Ir5Rh4 [I4/mmm], (001) surface, 7.6 Å film by PBEsol → γ_surf 3.18 J/m^2